{"compound": "NH2* on NH-precovered Ir(111), 7.8 NH nm⁻²", "system": "1.03 nm² cell", "method": "rev-vdW-DF2", "remark": "this method missed its lab check on clean surfaces", "formation energy (against NH3(g) and H2(g)) [eV]": 0.19, "change in adsorption energy from the clean surface (positive if weaker) [eV]": 0.69}
{"compound": "O-site N in amorphous In-Ga mixed oxide ([In]:[Ga] = 3:1)", "system": "at an O site originally bonded to Ga at 1.93 Å, Ga at 1.93 Å, In at 2.13 Å", "method": "HSE", "remark": "a learned potential made the glass; not checked against measurements, and a related check on crystals missed; a single hole may be bound too weakly; one site in one model", "transition level below conduction band (+1/0) [eV]": 0.08, "transition level below conduction band (0/-1) [eV]": 0.64, "transition level above valence band (+1/0) [eV]": 2.18, "transition level above valence band (0/-1) [eV]": 1.62}
{"compound": "HCl_ads → Cl_ads + H_ads on the (321) surface of molybdenum", "method": "harmonic transition-state theory on r2SCAN+rVV10//rev-vdW-DF2", "remark": "the same calculation in rev-vdW-DF2 missed its lab check on barriers; no saddle, as the path falls straight to the products", "log10 of the forward rate constant in s⁻¹ (200 °C)": 12.8, "log10 of the forward rate constant in s⁻¹ (300 °C)": 12.8, "log10 of the forward rate constant in s⁻¹ (400 °C)": 12.7, "log10 of the backward rate constant in s⁻¹ (300 °C, per site at unit coverages)": -12.8, "log10 of the reaction probability per collision from the gas (300 °C)": 0.0}
{"compound": "diamond-cubic Ge", "system": "oxygen on a lattice site (OGe), net spin 1 μB at charge -1 and 0 μB at charge -2", "method": "HISS", "remark": "it has rearranged away from the named sites; such values missed their lab check", "emission width at 0 K (electron capture at charge -1) [eV]": 0.10, "emission width at 0 K (hole capture at charge -2) [eV]": 0.11}
{"compound": "a-InGaZnO4 (cooling rate 3 K/ps)", "system": "O atom (bonded to 2 In and 2 Zn at 2.03 to 2.14 Å), defect-free, quenched sample 1", "method": "r²SCAN", "remark": "such values missed their lab check; a learned potential made the glass; the sign means little, as η is near 1", "quadrupole coupling C_Q of ¹⁷O [MHz]": 1.43, "field-gradient asymmetry η": 0.98}
{"compound": "layered hexagonal (held flat) Al0.67Sc0.33N with La on 8.33% of the cation sites", "system": "stress-free, one quasi-random Al28Sc16La4N48 cell", "method": "GGA-PBEsol", "remark": "not checked against measurements", "energy relative to the wurtzite phase [meV per formula unit]": 111.6}
{"compound": "gas-phase dissociation BF3(py)⁺ (in loosely held pieces) → BF3 + pyridine⁺", "system": "py: pyridine", "method": "ωB97M-V//ωB97X-D3(BJ)", "remark": "not checked against measurements", "dissociation energy at 0 K [eV]": 0.13}
{"compound": "polar orthorhombic (Pca21) Hf0.5Zr0.5O2 with Si on 6.25% of the cation sites", "system": "(001) film at -3% biaxial strain, one quasi-random Hf15Zr15Si2O64 cell, single domain, axis 1 the long one and 3 along the polarization as counted from fluorite", "method": "r2SCAN+rVV10", "remark": "functionals disagree widely", "clamped-ion piezoelectric constant e33 [C/m²]": 0.58, "internal-strain part of the piezoelectric constant e33 [C/m²]": -0.66}
{"compound": "gaseous Al(NH2)", "system": "name: amidoaluminium", "method": "PBE0-D3(BJ)//ωB97X-D3(BJ)", "remark": "not checked against measurements", "adiabatic ionization energy [eV]": 8.34}
{"compound": "aluminum- and antimony-doped TiO2 anatase (2 Al and 2 Sb in place of titanium in 8 formula units)", "system": "lowest arrangement found, stress-free, space group C2/m, the ideal anatase cell's axes a ≤ b, single domain at 0 K and fixed strain", "method": "GGA-PBEsol", "remark": "the same calculation in r2SCAN+rVV10 missed its lab check", "mean static permittivity": 23.9, "static permittivity along a": 24.6, "static permittivity along b": 33.4, "static permittivity along c": 13.7}
{"compound": "Ge substitutional at the Se site of freestanding single-layer 2H-MoSe2", "method": "dielectric-dependent range-separated hybrid r2SCAN", "remark": "such values missed their lab check", "transition level above valence band (+1/0) [eV]": 0.21, "transition level below conduction band (+1/0) [eV]": 2.23, "transition level relative to the vacuum level (+1/0) [eV]": -5.78, "transition level above valence band (0/-1) [eV]": 1.19, "transition level below conduction band (0/-1) [eV]": 1.25, "transition level relative to the vacuum level (0/-1) [eV]": -4.79}
{"compound": "α-In2Se3 homobilayer in the AcBbA BcCaB configuration with both tetrahedrally coordinated sides at the interface", "system": "under a vertical pressure of 1 GPa, sites lettered from the bottom, anions in capitals", "method": "rev-vdW-DF2", "remark": "not checked against measurements; a layer's own planes slip at some shifts, so it may keep its form only by symmetry", "electrostatic potential step (vacuum above minus below) [mV]": -14.4, "interlayer shear mode of rigid layers [cm-1]": 15.1, "interlayer breathing mode of rigid layers [cm-1]": 26.8, "mean electrostatic potential at the upper layer's atoms minus the lower's [mV]": -14.6}
{"compound": "methylated amorphous SiO2 (a model of SiOCH), with 2.8 Si-CH3 and 1.4 OH per nm²", "system": "reaction MoOF4 → MoOF3* + F* (opening one of the surface's Si-O bonds), 1.45 nm² cell, gas at 10 Pa", "method": "transition-state theory on r2SCAN+rVV10", "remark": "this method missed its lab check on sticking probabilities; a higher saddle may lie on the way; one patch of a glass that a learned potential made; the slab may have a lower form; with estimated vibrations", "log10 of the prefactor of the reaction from the adsorbed state in s⁻¹ (250 °C)": 12.4, "log10 of the rate constant of the reaction from the adsorbed state in s⁻¹ (250 °C)": 2.8}
{"compound": "R3m-structured InGaZnO4 with 4.9×10²⁰ Zr atoms per cubic centimeter in place of 4% of its Ga atoms", "system": "crystal with Ga and Zn in separate layers, periodic array of neutral dopants, at the undoped r2SCAN lattice, no spin-orbit coupling", "method": "TASK on r2SCAN geometries", "remark": "not checked against measurements", "number of free electrons per dopant": 1}
{"compound": "a single P adatom on graphene", "method": "transition-state theory on PBEsol", "remark": "the same calculation in r2SCAN+rVV10 missed its lab check on barriers; functionals disagree on its spin; the prefactor is assumed, and may be tenfold off", "rate per path of hopping in the easiest direction (25 °C) [s⁻¹]": 1.2e+07, "rate per path of hopping in the easiest direction (100 °C) [s⁻¹]": 2.1e+08, "rate per path of hopping in the easiest direction (250 °C) [s⁻¹]": 5.9e+09, "rate per path of hopping in the easiest direction (400 °C) [s⁻¹]": 4.1e+10}
{"compound": "the reaction MoO(NH3)(OH)* → MoO2(NH3)* + H* on Mo/N-terminated β-Mo2N(001)", "method": "optB88-vdW//rev-vdW-DF2", "remark": "this method puts whole depositions too far uphill", "reaction energy (each species adsorbed separately) [eV]": -0.57}
{"compound": "gaseous OCH2CF3", "system": "name: 2,2,2-trifluoroethoxyl radical", "method": "PBE0-D3(BJ)//ωB97X-D3(BJ)", "remark": "this method's mean absolute error is over its lab check's limit", "adiabatic electron affinity [eV]": 2.33}
{"compound": "aqueous-phase conversion of [Cu(C2HO4)(H2O)5]⁺ to [Cu(C2O4)(H2O)4] with release of H2O and H⁺", "system": "ligand, in any protonation state: oxalate", "method": "r2SCAN-D4/SMD//B3LYP-D4 with no outer waters and a literature proton hydration energy", "remark": "the same calculation in ωB97M-V/SMD missed its lab check; the method's mean absolute error on like measurements is 4.0 log units", "pKa at 25 °C": -5.0}
{"compound": "CCCCC* fragmentation step giving CCC* + C2* on an Ru(10-15) slab", "method": "harmonic transition-state theory on RPBE//rev-vdW-DF2", "log10 of the forward rate constant in s⁻¹ (200 °C)": 5.1, "log10 of the forward rate constant in s⁻¹ (300 °C)": 6.6, "log10 of the forward rate constant in s⁻¹ (400 °C)": 7.7, "log10 of the backward rate constant in s⁻¹ (300 °C, per site at unit coverages)": -1.8}
{"compound": "phosphosilicate glass with one P to eight Si (modelled as Si32P4O74)", "system": "reaction Si-O + HF → Si-F + H-O of one molecule with one Si-O bond, at one 1.61 Å bond picked as typical, with the attacked Si bonded to 4 O, and the leaving O to 2 Si at an angle of 162° to the bond", "method": "r2SCAN+rVV10", "remark": "the glass is a bond-switching model; rough, as the saddle's unstable mode wasn't resolved; a higher saddle may lie on the way", "zero-point correction to the transition-state energy (relative to the free gas and the empty glass) [eV]": 0.07}
{"compound": "isolated neutral Cu–Pt diatomic system", "system": "lowest electronic state found, relative to the separate atoms", "method": "scalar-relativistic CCSD(T)", "remark": "not checked against measurements; lacks spin-orbit coupling, which matters here; less sure, as one determinant describes the pair poorly", "interaction energy (1.3 Å apart) [eV]": 38.94, "interaction energy (1.4 Å apart) [eV]": 23.58}
{"compound": "SnO2(s)", "space_group": "P42/mnm", "system": "etch reaction SnO2(s) + 4 CH3COOH(g) → Sn(CH3COO)4(g) + 2 H2O(g)", "method": "r2SCAN+rVV10", "overall reaction energy per atom removed [eV]": 0.17}
{"compound": "TaN", "space_group": "P-62m", "system": "H trapped at a vacancy of N, H next to 5 Ta and 2 N, including the vacancy's formation, H taken from H2 gas, removed N referred to the pure element", "method": "RPBE on rescaled r2SCAN geometries", "remark": "not checked against measurements", "solution energy (without zero-point energy) [eV]": 3.18, "solution energy (with zero-point energy from r2SCAN) [eV]": 3.22}
{"compound": "the reaction BH2Cl* → BHCl* + H* on Co(0001)", "method": "harmonic transition-state theory on optB88-vdW//rev-vdW-DF2", "remark": "the same calculation in rev-vdW-DF2 missed its lab check on barriers", "log10 of the forward rate constant in s⁻¹ (200 °C)": 11.4, "log10 of the forward rate constant in s⁻¹ (300 °C)": 11.8, "log10 of the forward rate constant in s⁻¹ (400 °C)": 12.1, "log10 of the backward rate constant in s⁻¹ (300 °C, per site at unit coverages)": 10.1, "log10 of the reaction probability per collision from the gas (300 °C)": 0.0}
{"compound": "Ag", "space_group": "Fm-3m", "system": "magnesium replacing silver at the intrinsic stacking fault on the (111) plane", "method": "r2SCAN (VASP)", "relaxation volume (far from the fault) [Å³]": 0.8}
{"compound": "wurtzite Al0.75Sc0.25N with In on 12.5% of the cation sites", "system": "stress-free, one quasi-random Al30Sc12In6N48 cell", "method": "HSE06 on r2SCAN+rVV10 geometries", "remark": "this method missed its lab check", "calculated band gap (counting any defect levels) [eV]": 4.18}
{"compound": "LiIrSn4", "space_group": "I4/mcm", "system": "r2SCAN structure", "method": "HSE06 + Boltzmann transport with a constant mean free path", "remark": "not checked against measurements", "transverse orbital magnetoresistance Δρ/ρ (averaged over three axes, with field times mean free path at 100 T nm) [%]": 5.9, "transverse orbital magnetoresistance Δρ/ρ (averaged over three axes, with field times mean free path at 1000 T nm) [%]": 180, "longitudinal orbital magnetoresistance Δρ/ρ (averaged over three axes, with field times mean free path at 100 T nm) [%]": 2.8, "longitudinal orbital magnetoresistance Δρ/ρ (averaged over three axes, with field times mean free path at 1000 T nm) [%]": 33}
{"compound": "isolated neutral Sn–Pb diatomic system", "system": "lowest electronic state found, classical scattering by the repulsive part of the potential, Sn striking Pb at rest, by laboratory energy", "method": "scalar-relativistic r2SCAN", "remark": "not checked against measurements", "nuclear stopping cross section (at 157 eV) [eV Å²]": 428, "nuclear stopping cross section (at 472 eV) [eV Å²]": 857, "nuclear stopping cross section (at 1573 eV) [eV Å²]": 1670, "nuclear stopping cross section (at 4719 eV) [eV Å²]": 2800}
{"compound": "wurtzite GaN doped with 8.33% La on the cation sites", "system": "(0001) film at -3% biaxial strain, one quasi-random Ga44La4N48 cell", "method": "r2SCAN+rVV10", "mean Born effective charge of Ga (perpendicular to c) [e]": 2.63, "mean Born effective charge of Ga (along c) [e]": 2.80, "mean Born effective charge of La (perpendicular to c) [e]": 3.91, "mean Born effective charge of La (along c) [e]": 4.15, "mean Born effective charge of N (perpendicular to c) [e]": -2.73, "mean Born effective charge of N (along c) [e]": -2.92}
{"compound": "clean silicon (001) surface with a 2×1 reconstruction", "system": "reaction As2(g) → As2* (adsorption of a growth species), 2.36 nm² cell", "method": "RPBE//r2SCAN+rVV10", "remark": "not checked against measurements", "adsorption energy (negative if bound) [eV]": -3.12}
{"compound": "dissociative attachment of an electron to an isolated GeCl4(py) molecule to give GeCl3(py) and an atomic chlorine anion", "system": "py: pyridine", "method": "B2GP-PLYP-D3(BJ)//ωB97X-D3(BJ)", "remark": "not checked against measurements", "thermochemical threshold energy at 0 K [eV]": -0.21}
{"compound": "3C-SiC", "space_group": "F-43m", "system": "nitrogen in an interstitial position (N(i)), 3C polytype, charge +2, spin 1/2, about C2v symmetry, nucleus: C with 4 Si at 1.83 to 1.90 Å, 2.72 Å from the atom with the most spin, mean of 4 alike", "method": "r2SCAN on HSE06 geometries", "remark": "in a test radical the isotropic part was over 25% off the all-electron value", "isotropic ¹³C hyperfine coupling a [MHz]": 8.78, "axial ¹³C hyperfine coupling b (A∥ = a + 2b) [MHz]": 2.43}